Simulation summary

| Formula | Symmetry | System | Method | Lattice thermal conductivity [W/m·K] | Isotopically pure lattice thermal conductivity [W/m·K] | Lattice thermal conductivity at a grain size of 100 nm [W/m·K] | Lattice thermal diffusivity αL [mm²/s] | ρc_v [MJ/(m³ K)] | Cv-weighted anharmonic phonon linewidth as % of frequency |
|---|---|---|---|---|---|---|---|---|---|
| La₂MgSiO₆ | R-3, #148 | at 300 K | r²SCAN | 5.4 | 5.4 | 4.6 | 1.9 | 2.79 | 2.2 |